Computed values

| Crystal | Space group | System | Functional | Surface formation energy [J/m2] |
|---|---|---|---|---|
| CuGa2AsSe2 | I-4m2 | (001) surface | r2SCAN meta-GGA | 0.35 |
| Na3WN3 | Cc | (010) surface | r2SCAN meta-GGA | 0.69 |
| hexagonal Ti5Sn3(11-22) slab | No. 193 | - | r2SCAN meta-GGA | 1.57 |
| hexagonal ErAgSn(10-12) slab | No. 186 | - | r2SCAN meta-GGA | 1.16 |
| K7Al2Sb5 | P21/m | (101) surface | r²SCAN+rVV10 | 0.38 |
| rhombohedral Y2MgO(10-14) slab | No. 166 | - | r2SCAN meta-GGA | 0.86 |
| orthorhombic TaTe3(010) slab | No. 63 | - | vdW-DF-cx | 0.28 |
| tetragonal Ba2Ti2O5(112) slab | No. 123 | - | r2SCAN meta-GGA | 0.96 |